Simulation summary

Formula; Symmetry; System; Method; Remark; Result
amorphous InGaZnO4 (cooled at 270 K/ps); -; "Ga atom (neighbours O at 1.83, 1.84 and 1.89 Å; H at 1.65 Å; nearest metal Ga at 3.06 Å; 1.65 Å from the defect) at an O vacancy holding two H (charge 0; as two H on metals; the missing O was bonded to 1 In, 1 Ga and 2 Zn; nearest metals Ga at 1.9 Å, Zn at 2.1 Å, Zn at 3.1 Å, In at 3.3 Å and In at 3.4 Å)"; r²SCAN ΔSCF; "not checked against measurements; a learned potential made the glass; includes a lasting rearrangement of the glass"; core-level Ga 2p binding-energy shift (relative to its element's mean in the defect-free film) -0.02 eV
α-quartz SiO2; P3221; F on O's site next to F on O's site, charge -1, spin 1/2, about C1 symmetry, nucleus: O with 2 Si at 1.59 to 1.68 Å, 3.71 Å from the atom with the most spin; r²SCAN on HSE06 geometries; "this charge is never the stable one; in a test radical the isotropic part was over 25% off the all-electron value"; "isotropic ¹⁷O hyperfine coupling a -53.5 MHz; axial ¹⁷O hyperfine coupling b (A∥ = a + 2b) -8.58 MHz"